When phosphorus substituting for germanium (P_Ge) in CaMgGe (calcium magnesium germanide) (P4/nmm) (1 in 8) is calculated with SevenNet-l3i5 (machine-learned potential), the ΔE_sub is -0.9 eV.
We ran r2SCAN on rhodium substituting for germanium (Rh_Ge) in kesterite-type Cu2ZnGeS4 (1 in 4) and found that its ΔE_sub is 1.1 eV.
We ran rVV10 on Al substituting for Mo (site 2 of 3) in Mo3VSe3Te5 (P3m1) (1 in 9) and found that its ΔE_sub is 1.8 eV.
We ran PET-OMat-S (machine-learned potential) on manganese substituting for titanium (Mn_Ti) (14-fold site) in Ti3SiC (Cmcm) (1 in 18) and found that its ΔE_sub is 1.1 eV.
When aluminum substituting for cobalt (Al_Co) in intermetallic CoSn2 (I4/mcm) (1 in 8) is calculated with PBEsol, the ΔE_sub is 0.8 eV.
We ran r2SCAN on antimony substituting for germanium (Sb_Ge) in Zr5TaGe4 (zirconium tantalum germanide) (P4/m) (1 in 12) and found that its ΔE_sub is 0.6 eV.
When Cr substituting for Zn in ilmenite-type ZnGeO3 (R-3) (1 in 8) is calculated with HSE06 (remark: doubtful: it includes the strain energy of another functional's geometry), the ΔE_sub is -0.2 eV.
When manganese substituting for zinc (Mn_Zn) in ZnTe (zinc telluride) (1 in 16) is calculated with LDA (remark: doubtful: it includes the strain energy of another functional's geometry), the ΔE_sub is 1.1 eV.
We ran r2SCAN+SOC on chlorine substituting for tellurium (Cl_Te) in chalcopyrite AgAlTe2 (1 in 16) (remark: doubtful: it includes the strain energy of another functional's geometry) and found that its ΔE_sub is 0.8 eV.
We ran r2SCAN on gallium substituting for germanium (Ga_Ge) in TiIrGe (titanium iridium germanide) (P-6m2) (1 in 12) and found that its ΔE_sub is -0.1 eV.
When chlorine substituting for selenium (Cl_Se) in AgAlGeSe4 (I-4) (1 in 20) is calculated with MACE-MPA-0 (machine-learned potential), the ΔE_sub is -0.5 eV.
When scandium substituting for niobium (Sc_Nb) in intermetallic MgNbPd6 (P4/mmm) (1 in 4) is calculated with SG4 (remark: doubtful: it includes the strain energy of another functional's geometry), the ΔE_sub is -1.0 eV.
We ran HSE06 on phosphorus substituting for selenium (P_Se) (site 2 of 2) in Y4InSe3 (yttrium indium selenide) (I4/mmm) (1 in 15) and found that its ΔE_sub is 0.3 eV.
When titanium substituting for tantalum (Ti_Ta) in trirutile Ta2VO6 (1 in 8) is calculated with HSE06 (remark: not the ground state; doubtful: it includes the strain energy of another functional's geometry), the ΔE_sub is -0.4 eV.
We ran PET-OMAD-S (machine-learned potential) on lithium substituting for gallium (Li_Ga) (9-fold site) in intermetallic Nb5Ga4 (P6_3/mcm) (1 in 16) and found that its ΔE_sub is 2.1 eV.
We ran MS-PBEl on silver substituting for indium (Ag_In) in intermetallic InSn3 (I4/mmm) (1 in 9) (remark: doubtful: it includes the strain energy of another functional's geometry) and found that its ΔE_sub is 0.3 eV.
We ran HSE06 on aluminum substituting for germanium (Al_Ge) in SnGeSi6 (P3m1) (1 in 4) and found that its ΔE_sub is 0.6 eV.
We ran r2SCAN on In substituting for Mo (site 3 of 3) in Mo7CrN8 (P3m1) (1 in 14) and found that its ΔE_sub is 3.1 eV.
We ran MACE-MPA-0 (machine-learned potential) on zinc substituting for mercury (Zn_Hg) in Cu2HgSnS2Te2 (Fmm2) (1 in 4) and found that its ΔE_sub is -0.8 eV.
When bismuth substituting for mercury (Bi_Hg) (site 1 of 2) in Cd3Hg2Zn2S7 (cadmium mercury zinc sulfide) (Cm) (1 in 6) is calculated with r2SCAN+SOC (remark: doubtful: it includes the strain energy of another functional's geometry), the ΔE_sub is 1.5 eV.
When Ge substituting for N in PNF2 (Cmc21) (1 in 8) is calculated with HSE06+D3(BJ), the ΔE_sub is 3.9 eV.
We ran r2SCAN on Mn substituting for Mg (14-fold site) in Mg4Sc5Al (P4/mmm) (1 in 16) and found that its ΔE_sub is 0.7 eV.
When silicon substituting for germanium (Si_Ge) (8-fold site) in Sr5Ge3 (strontium germanide) (I4/mcm) (1 in 12) is calculated with PBEsol (remark: doubtful: it relaxed to a cell whose proportions differ from the given one's by over 8%), the ΔE_sub is 0.5 eV.
We ran r2SCAN+D3(BJ)+SOC on Pd substituting for Cu in SrPt2CuGa (I-4m2) (1 in 5) (remark: doubtful: it includes the strain energy of another functional's geometry) and found that its ΔE_sub is 0.0 eV.
When hafnium substituting for scandium (Hf_Sc) (site 3 of 3) in Sc5AlN6 (scandium aluminum nitride) (P-3m1) (1 in 20) is calculated with r2SCAN (remark: doubtful), the ΔE_sub is -0.3 eV.
When tantalum substituting for ruthenium (Ta_Ru) in intermetallic Ru2Al3 (I4/mmm) (1 in 10) is calculated with PBEsol, the ΔE_sub is 1.8 eV.
We ran PBEsol on platinum substituting for aluminum (Pt_Al) (site 1 of 3) in intermetallic TiAl2 (Cmmm) (1 in 24) and found that its ΔE_sub is -1.4 eV.
When N substituting for O (site 5 of 5) in Li4TeO5 (P-1) (1 in 20) is calculated with r2SCAN, the ΔE_sub is 5.2 eV.
When S substituting for Ni (site 1 of 2) in BaNi4O8 (R-3m) (1 in 8) is calculated with HSE06 (remark: doubtful: it includes the strain energy of another functional's geometry), the ΔE_sub is -1.4 eV.
We ran HSE06 on iron substituting for silicon (Fe_Si) in SiO2 (P6_322) (1 in 12) (remark: doubtful: it includes the strain energy of another functional's geometry) and found that its ΔE_sub is 7.0 eV.
We ran r2SCAN+SOC on arsenic substituting for germanium (As_Ge) in PtNi3GeSi3 (R3) (1 in 4) (remark: doubtful: it includes the strain energy of another functional's geometry) and found that its ΔE_sub is 0.5 eV.
When Sb substituting for Te (site 4 of 4) in TiGeTe4 (Cmc21) (1 in 24) is calculated with HSE06+D3(BJ), the ΔE_sub is 0.8 eV.